Simulation summary

LAK on r2SCAN geometries run on amorphous InGaZnO₄ quenched at 270 K/ps, In atom (neighbours O at 2.16, 2.23, 2.25, 2.32 and 2.34 Å; nearest metal Ga at 2.97 Å; 2.08 Å from the defect) with the most spin in its sphere at an O vacancy (charge +1; the missing O was bonded to 3 In and 1 Ga; nearest metals In at 2.1 Å, In at 2.3 Å, Ga at 2.7 Å, In at 2.8 Å and In at 3.6 Å) (remark: a learned potential made the glass; it may ionize in a larger cell; this form is never the stable one in HSE06) finished: site-projected s spin magnetisation (PAW sphere) = 0.178 electrons, p-projected spin density integrated over the atomic PAW sphere = 0.080 electrons, d-orbital spin population in the atom's PAW sphere = -0.004 electrons
ωB97M-V//ωB97X-D3(BJ) run on gas-phase dissociative ionization e⁻ + InH3(OMe2) → InH2(OMe2)⁺ + H + 2 e⁻ (remark: not checked against measurements) finished: thermodynamic threshold (T = 0 K) = 8.70 eV
transition-state theory on rev-vdW-DF2//r2SCAN+rVV10 run on hydroxylated m-HfO₂(1̄11) with 2.3 terminal and 2.3 bridging OH groups per nm², reaction O-H* + Hf(MeCp)2Me(OMe) → O-Hf(MeCp)2(OMe)* + CH4 (first ligand exchange), 1.31 nm² cell (remark: r2SCAN+rVV10 missed its lab check on barriers; a higher saddle may lie on the way; other bonds change too) finished: log10 of the rate constant in s⁻¹ from the adsorbed state at 100 °C = 5.9, log10 of the rate constant in s⁻¹ from the adsorbed state at 200 °C = 7.5, log10 of the rate constant in s⁻¹ from the adsorbed state at 300 °C = 8.5, log10 of the rate constant in s⁻¹ from the adsorbed state at 400 °C = 9.2
LC-ωPBE-D3(BJ)/SMD//B3LYP-D4 run on aqueous oxidation of the Si-Si bond of Si(SiH3)(PH2)(OH)-SiH3 (a cluster model of silicon with phosphorus) by H2O2, 3 further explicit waters, etchant at 1 mol/L, multistep oxidation (remark: this method missed its lab check; the change with temperature is unreliable) finished: log10 of the Eyring rate constant per bond (s⁻¹) at 80 °C and 1 M etchant = -5.5
rev-vdW-DF2 run on reaction Ru(C6H6)(chd)* → Ru(cyclo[CH2CHCHCHCHCH])(C6H6)* + H* on Ru(0001) precovered with 3.8 NH per nm², 1.59 nm² cell, chd: 1,3-cyclohexadiene (remark: this method missed its lab check on clean surfaces' barriers) finished: Ea from the adsorbed reactant = 1.18 eV, coverage-induced shift of the transition-state energy from its clean-surface value, both relative to the gas phase = 0.55 eV
r2SCAN+rVV10 run on wurtzite AlN with 4.17% Be and 4.17% Ge on the cation sublattice, stress-free, one quasi-random Al44Be2Ge2N48 cell (remark: this method missed its lab check) finished: εxx^∞ (x ⊥ c) = 4.25, high-frequency relative permittivity ε∞ along c = 4.45
LAK + Boltzmann transport with a constant relaxation time run on MgPd5P (P4/mmm), r2SCAN structure (remark: the same calculation in r2SCAN missed its lab check on Hall coefficients for a constant mean free path; the mean Hall coefficient's sign depends on the scattering that is assumed) finished: ordinary low-field Hall coefficient RH for B ∥ a at 295 K (negative for electrons) = 1.13 ×10⁻¹⁰ m³/C, normal Hall coefficient at 295 K in a weak magnetic field parallel to c (negative for n-type conduction) = -1.84 ×10⁻¹⁰ m³/C, ordinary ⟨RH⟩ (295 K, B → 0, orientation average) = 0.138 ×10⁻¹⁰ m³/C
r2SCAN+rVV10 run on Fe_Se in free-standing monolayer 2H-MoSe₂ finished: q at EF = E_VBM + Eg/2 = 0.00 e
HSE06-D3(BJ)//r2SCAN+rVV10 with a ωB97M-V cluster correction run on amorphous SiO2 with 1.4 free OH per nm², etch step (*O)3Si(OH) + HF(g) → (*O)3SiF + H2O(g) (HF replacing OH), at the Si that starts bonded to O at 1.62, O at 1.63, O at 1.65 and O at 1.66 Å, whose 1.62 Å bond breaks, 1.45 nm² cell (remark: not checked against measurements; one patch of a glass that a learned potential made; one site of one small amorphous model; the surface is metastable, as it has a lower form) finished: reactant adsorption energy (negative if bound) = -0.41 eV, overall reaction energy (isolated reactants to isolated products) = -0.37 eV, reaction energy from separated reactants to adsorbed products = -0.44 eV, desorption energy of the gas-phase product = 0.07 eV
ωB97M-V/SMD//B3LYP-D4 with no outer waters run on [WO₂(OH)(H₂O)₃]⁺(aq), distorted octahedral, singlet finished: energy of the highest occupied molecular orbital = -11.194 eV, ε_LUMO (orbital may be diffuse) = 0.139 eV, solvation energy from a continuum solvent model = -461.3 kJ/mol, electric dipole moment μ (centre-of-mass origin) = 18.10 D
scalar-relativistic r2SCAN run on Cr–Nb pair (neutral atoms, isolated), lowest electronic state found finished: E(HOMO) at a distance of 0.6 Å = -2.58 eV, E(HOMO) at a distance of 0.7 Å = -2.92 eV, E(HOMO) at a distance of 0.8 Å = -3.14 eV, E(HOMO) at a distance of 0.9 Å = -3.04 eV, E(HOMO) at a distance of 1 Å = -2.99 eV, E(HOMO) at a distance of 1.1 Å = -3.00 eV
ωB97M(2)//PBE0-D3(BJ) run on gas-phase reaction BEt3 + H2O → BEt2(OH) + C2H6 (remark: not checked against measurements; the barrier from the reactants' complex may be much higher) finished: apparent enthalpy barrier of the single step at 298 K, relative to infinitely separated reactants = 88.4 kJ/mol
r²SCAN run on cubic Ta (tantalum) (Im3̄m), W substituting for Ta at the (112) coherent twin boundary, after sliding sideways from the ideal structure finished: Bader charge of W at the site nearest the fault plane = -0.90 e, d_min(W–X) at the site nearest the fault plane, X = any neighboring atom = 2.785 Å, Bader charge of W far from the fault = -0.94 e, dNN(W) far from the fault = 2.813 Å, ΔV_rel at a site remote from the fault plane = -2.5 Å3
PBE0-D3(BJ) on r2SCAN+rVV10 geometries run on non-crystalline SiO₂ with 1 mol of OH per 6 mol of Si (simulation cell Si₃₆O₇₅H₆), reaction Si-O + HCl → Si-Cl + H-O of one molecule with one Si-O bond, at one 1.64 Å bond picked as typical, with the attacked Si bonded to 4 O, and the leaving O to 2 Si at an angle of 132° to the bond (remark: barely checked against measurements; the glass is a bond-switching model; probably about 0.2 eV too low, to judge by coupled cluster on molecules; the highest of 2 saddles) finished: ΔE‡ relative to the molecule's lowest minimum beside the bond = 1.98 eV
transition-state theory on rev-vdW-DF2//r2SCAN+rVV10 run on bare W(110) surface, reaction WCl5 → WCl4* + Cl* at a full inhibitor layer of bis(dimethylamino)dimethylsilane (bound by SiMe2(NMe2)2 → SiC4H12N* + C2H6N*; 1.3 per nm²), 1.48 nm² cell, gas at 10 Pa (remark: not checked against measurements; from a constrained structure, not a true saddle; the adsorbed precursor is ionized, so this holds only at about one per cell; the rate leaves out the wait in a deeper state, so may be far too fast; the top may be a constrained point on the way into the layer; with estimated vibrations) finished: log10 of the site-normalised net rate (s⁻¹) at 250 °C, parallel reactions not considered = 4.1, log10 of the site-normalised net rate (s⁻¹) at 400 °C, parallel reactions not considered = 4.0, log10 of the site-normalised net rate (s⁻¹) at 550 °C, parallel reactions not considered = 3.7
ωB97M-V//ωB97X-D3(BJ) run on gas-phase dissociation InMe3(OMe2)⁺ → InMe2(OMe2) + CH3⁺ (remark: not checked against measurements) finished: dissociation energy D_0 = 5.13 eV
r2SCAN+rVV10 run on rutile TiO₂ with 2 Ti replaced by Sc and 1 oxygen vacancy in a supercell of 8 formula units, lowest arrangement found, (110) film clamped to the lattice of IrO2, space group Imm2 (remark: not checked against measurements; for one orientation of the dopants) finished: ECN of Sc = 6, maximum displacement of scandium atoms from their ideal sites = 0.08 Å, maximum displacement of oxygen atoms from their ideal sites = 0.16 Å
HSE06 run on Si₄O₅N₂/Si(001), added O atom (bonded to 1 H at 0.97 Å and 1 Si at 1.63 Å with an angle of 120°; 0.3 Å into the amorphous Si4O5N2 from the interface) at a Si dangling bond (backed by three Si, a model of the Pb1 centre) with added OH (charge 0; 0.1 Å into the amorphous Si4O5N2 from the interface) in a stack (remark: one small model of the interface) finished: O IAO charge (ground state) = -0.82 e
ωB97X-D3(BJ) run on transition state of the gas-phase protolysis SiH3N(CH3)2 + HCOOH → SiH2(N(CH3)2)(OCHO) + H2, singlet path finished: Si-H distance (breaking bond) = 1.75 Å, Mayer bond order of the breaking Si–H bond = 0.42, H-O distance (breaking bond) = 1.33 Å, Mayer bond order of the breaking H–O bond = 0.32, r_Si–O (forming bond) = 1.93 Å, MBO(Si···O) for the bond being formed = 0.64
r2SCAN on r2SCAN+rVV10 geometries run on a-SiO_x with x = 1.75 (simulation cell: Si₄₀O₇₀), reaction Si-Si + HF → Si-F + H-Si of one molecule with one Si-Si bond, at one 2.32 Å bond picked as typical, with the attacked Si bonded to 3 O and 1 Si, and the leaving Si to 3 O and 1 Si at angles of 104°, 114° and 115° to the bond (remark: barely checked against measurements; the glass is a bond-switching model; other bonds change too; probably about 0.2 eV too low, to judge by coupled cluster on molecules) finished: E(TS) − E(free molecule) − E(empty glass) = 1.36 eV, ΔE‡ relative to the molecule's lowest minimum beside the bond = 1.76 eV
transition-state theory on r2SCAN+rVV10 run on GaN(0001) surface terminated by OH on three quarters of the top Ga and by H₂O on the remaining quarter, reaction SiMe3(NMe2) → SiC5H15N(H)* (in which the surface's O-H bond parts, with what it took from the surface in brackets; SiMe3(NMe2) = (dimethylamino)trimethylsilane), 1.05 nm² cell, gas at 10 Pa (remark: this method missed its lab check on sticking probabilities; no saddle was found; the polar slab has an unscreened field; the product can fall back, so it assumes a further step that takes 1 s; the slab has a lower form) finished: log10 of the site-normalised net rate (s⁻¹) at 150 °C, parallel reactions not considered = -5.3, log10 of the site-normalised net rate (s⁻¹) at 250 °C, parallel reactions not considered = -7.0, log10 of the site-normalised net rate (s⁻¹) at 350 °C, parallel reactions not considered = -8.2, log10 of the site-normalised net rate (s⁻¹) at 450 °C, parallel reactions not considered = -9.0
a collision-limit estimate on PBE0-D3(BJ) run on gas-phase reaction VBr2 → VBr + Br (remark: not checked against measurements) finished: upper bound on log10(k∞/s⁻¹) at 200 °C = -26.4, upper bound on log10(k∞/s⁻¹) at 300 °C = -18.9, upper bound on log10(k∞/s⁻¹) at 400 °C = -13.6
r²SCAN run on amorphous In2O3, O atom (bonded to 4 In; 3.83 Å from the defect) at an O vacancy (charge +2; the missing O was bonded to 3 In; nearest metals In at 2.5 Å, In at 2.9 Å, In at 3.2 Å, In at 3.6 Å and In at 3.8 Å) (remark: not checked against measurements; a learned potential made the glass; includes a lasting rearrangement of the glass; without the cell's charged background, about 0.2 eV higher per unit of positive charge; with the core hole its sign may differ) finished: initial-state ΔBE(O 1s) vs. the O mean in the defect-free film = 0.03 eV, O 1s binding energy shift in the initial-state approximation, relative to the same atom without the defect = -0.01 eV
RPBE//rev-vdW-DF2 run on reaction Ir(CH2CHCHCH2)Cp(g) + 1/4 N2H4(g) → Ir(s) + CpH(g) + CH2CHCHCH2(g) + 1/4 N2(g) (remark: this method missed its lab check, putting depositions too far uphill) finished: reaction energy without zero-point or thermal corrections = -0.75 eV, ΔrG at 200 °C, pi = 1 bar for every gas = -1.72 eV, ΔrG at 300 °C, pi = 1 bar for every gas = -1.90 eV, ΔrG at 400 °C, pi = 1 bar for every gas = -2.08 eV